[GLLB-SC] corundum-type In2O3 (R-3c), +0.75% shear strain between [0001] and [1-100] (remark: doubtful): directional harmonic mean hole mass ⟨1/m_h*⟩⁻¹ = 1.523 m_0
[PBEsol+D3(BJ)] C4Br6 (C2/m): directional harmonic mean hole mass ⟨1/m_h*⟩⁻¹ = 1.806 m_0